At the r2SCAN+rVV10 level, the etch step (*N)2SiF2 + HCl(g) → (*N)SiClF2 + *NH (HCl breaking the Si-N back bond; once the site has reacted with 1 HF) on β-Si3N4(10-10) with a mixed termination of 4.5 NH2 nm⁻² and 4.5 NH nm⁻² (simulation cell of 1.32 nm²) (remark: the saddle covers only a later part of the step; charges from the smooth valence density) shows a q_Bader(TS) summed over the atoms from the gas of -0.26 e. At the r2SCAN+rVV10 level, the etch step (*O)3SiF + H2O(g) → (*O)2SiF(OH) + *OH (H2O breaking the Si-O back bond) on α-quartz SiO2(10-10) with 7.6 × 10¹⁴ vicinal silanols cm⁻² (simulation cell of 1.31 nm²) (remark: charges from the smooth valence density) shows a q_Bader(TS) summed over the atoms from the gas of -0.08 e and a total QTAIM charge of the gas-derived atoms with the reaction products adsorbed of -0.10 e. At the r2SCAN+rVV10 level, the etch step (*C)3CH + H2O(g) → (*C)2CH(OH) + *CH (H2O breaking the C-C back bond) on H-passivated diamond(111), one H on each top C atom (simulation cell of 0.88 nm²) (remark: charges from the smooth valence density) shows a q_Bader(TS) summed over the atoms from the gas of -0.51 e and a total QTAIM charge of the gas-derived atoms with the reaction products adsorbed of -0.57 e.